Within HISS, O vacancy with added N near the amorphous HfO2/amorphous In2O3 interface (at a depth of 0.0 Å in amorphous HfO2 from interface 1) (remark: one site in one model; shallow levels aren't counted; the defect moves or rebonds away from this site; includes a wider rearrangement of the stack; a more oxidized form may be more stable; its depth differs with its charge) is found to have a stable charge with the Fermi level at the VBM of amorphous In2O3 of 5 e.